Calculated properties

| Formula | Space group | Case | Method | Remark | Result |
|---|---|---|---|---|---|
| alpha-quartz SiO2 | P3221 | Al on Si's site next to a vacancy of O, charge +1 | r²SCAN | such values missed their lab check; an unsure alignment | initial-state O 1s binding-energy shift from the perfect crystal (one atom 2.3 Å from the defect's centre) 1.26 eV; initial-state Si 2p binding-energy shift from the perfect crystal (one atom 2.3 Å from the defect's centre) 1.84 eV; initial-state O 1s binding-energy shift from the perfect crystal (one atom 2.4 Å from the defect's centre) 1.38 eV; initial-state O 1s binding-energy shift from the perfect crystal (one atom 2.5 Å from the defect's centre) 1.38 eV; initial-state O 1s binding-energy shift from the perfect crystal (one atom 2.7 Å from the defect's centre) 0.07 eV; initial-state O 1s binding-energy shift from the perfect crystal (one atom 3.0 Å from the defect's centre) 0.00 eV |
| alpha-Al2O3 | R-3c, #167 | pair made of interstitial H and an O vacancy (H_i–V_O), net charge +1 e | r²SCAN | such values missed their lab check; the H fills the vacancy | initial-state O 1s binding-energy shift from the perfect crystal (mean over 2 atoms 2.5 Å from the defect's centre) 0.70 eV; initial-state O 1s binding-energy shift from the perfect crystal (mean over 2 atoms 2.6 Å from the defect's centre) 0.64 eV; initial-state O 1s binding-energy shift from the perfect crystal (mean over 4 atoms 2.7 Å from the defect's centre) 0.50 eV; initial-state O 1s binding-energy shift from the perfect crystal (mean over 3 atoms 2.8 Å from the defect's centre) 0.43 eV |
| HfZrO4 | Pc | Mg on Hf's site next to a vacancy of O, polar orthorhombic phase, Hf and Zr in alternate (001) planes, charge 0, on the O site with 2 Hf at 2.04 to 2.13 Å and 1 Zr at 2.17 Å | r²SCAN | such values missed their lab check | initial-state O 1s binding-energy shift from the perfect crystal (one atom 3.8 Å from the defect's centre) 0.02 eV; initial-state O 1s binding-energy shift from the perfect crystal (one atom 5.0 Å from the defect's centre) 0.29 eV |
| zincite (ZnO) | - | S-for-O substitution (S_O), net charge 0 e | r²SCAN | such values missed their lab check | initial-state O 1s binding-energy shift from the perfect crystal (mean over 10 atoms 3.3 Å from the defect's centre) -0.01 eV; initial-state O 1s binding-energy shift from the perfect crystal (one atom 5.2 Å from the defect's centre) 0.04 eV |
| m-ZrO2 | - | pair made of an O interstitial and a Ge-for-Zr substitution (O_i–Ge_Zr), net charge -2, at the O lattice position having 3 Zr atoms 2.05 to 2.16 Å away | r²SCAN | such values missed their lab check | initial-state O 1s binding-energy shift from the perfect crystal (one atom 1.3 Å from the defect's centre) -1.14 eV; initial-state O 1s binding-energy shift from the perfect crystal (one atom 1.6 Å from the defect's centre) -1.14 eV; initial-state O 1s binding-energy shift from the perfect crystal (one atom 2.0 Å from the defect's centre) 0.28 eV; initial-state O 1s binding-energy shift from the perfect crystal (one atom 2.1 Å from the defect's centre) 0.33 eV; initial-state O 1s binding-energy shift from the perfect crystal (one atom 2.7 Å from the defect's centre) 0.16 eV; initial-state O 1s binding-energy shift from the perfect crystal (one atom 2.9 Å from the defect's centre) -0.61 eV |
| InGaZnO4 | P2/m, #10 | pair made of a Sn-for-In substitution and a Mg-for-Zn substitution (Sn_In–Mg_Zn), Ga/Zn row ordering, q = +1, In site with 6 In–O bonds of 2.17–2.23 Å | r²SCAN | such values missed their lab check | initial-state O 1s binding-energy shift from the perfect crystal (one atom 1.0 Å from the defect's centre) 0.50 eV; initial-state O 1s binding-energy shift from the perfect crystal (one atom 2.1 Å from the defect's centre) 0.01 eV; initial-state O 1s binding-energy shift from the perfect crystal (one atom 2.5 Å from the defect's centre, the lower in value of 2 sorts there) 0.61 eV; initial-state O 1s binding-energy shift from the perfect crystal (one atom 2.5 Å from the defect's centre, the higher in value of 2 sorts there) 0.68 eV; initial-state O 1s binding-energy shift from the perfect crystal (one atom 3.0 Å from the defect's centre) 0.68 eV; initial-state O 1s binding-energy shift from the perfect crystal (mean over 2 atoms 3.1 Å from the defect's centre, the lower in value of 2 sorts there) -0.02 eV |